Calculated properties

## m-HfO2, In_{Hf}-Nb_{Hf} pair, charge +1, spin 1/2, about C1 symmetry, nucleus: Hf with 7 O at 2.04 to 2.23 Å, 2.23 Å from the atom with the most spin
r2SCAN on HSE06 geometries results
remark: the isotropic part lacks core polarization
isotropic ¹⁷⁷Hf hyperfine coupling a: -14.2 MHz
axial ¹⁷⁷Hf hyperfine coupling b (A∥ = a + 2b): -0.63 MHz